1. LaRhPt (space group #74): PBEsol longitudinal speed of sound in a polycrystal 4.310 km/s, transverse speed of sound in a polycrystal 2.145 km/s, elastic Debye temperature 269.9 K
2. Y2ZrN3 (space group #164): PBEsol resistivity times mean free path, ρλ (in the basal plane) 14.75 10⁻¹⁶ Ω m², resistivity times mean free path, ρλ (along c) 25.15 10⁻¹⁶ Ω m², Poisson's ratio (Hill average) 0.208, longitudinal speed of sound in a polycrystal 7.857 km/s, transverse speed of sound in a polycrystal 4.771 km/s, elastic Debye temperature 662.6 K
3. CaZrTeO6 (space group #149): TPSS volume 14 Å³ per atom
4. Ba2SrCa7Cd2 (space group I4mm): PET-OMat-S (machine-learned potential) formation energy -0.1 eV per atom
5. BaCa2S3 (space group P-3m1): PBEsol electron effective mass 0.41 electron masses
6. Zr3In (space group #47): PBEsol density of states within about 0.2 eV of the Fermi level 1.161 states/eV per atom, shear modulus (Hill average) 42.63 GPa, Young's modulus (Hill average) 112.1 GPa, Drude plasma energy (mean over directions) 4.206 eV, resistivity times mean free path, ρλ (mean over directions) 10.84 10⁻¹⁶ Ω m², Poisson's ratio (Hill average) 0.315
7. Mo3Cu (space group Pm-3n): EAM (force field) (remark: without LO-TO splitting) highest zone-center phonon 350 cm⁻¹
8. Sc2SbAsSe6 (space group #6): PBEsol formation energy -0.9 eV per atom
9. W2Nb2GeSi7 (space group P4mm): optB86b-vdW density of states within about 0.4 eV of the Fermi level 0.259 states/eV per atom
10. In4NP2As (space group R3m), at 8 GPa: PET-MAD-S 1.6 (machine-learned potential) volume 22 Å³ per atom
11. AuGaSe2 (space group C2), on the lattice of AuInSe2: GW (G0W0 from HSE06) theoretical smallest direct gap 1.549 eV
12. GdTi2Mn3 (space group #123): MACE-MPA-0 (machine-learned potential) (remark: not the ground state) shear modulus (Hill average) 37.78 GPa, Young's modulus (Hill average) 96.28 GPa, elastic constant C11 123.0 GPa, elastic constant C12 30.96 GPa, elastic constant C13 48.33 GPa, elastic constant C33 143.8 GPa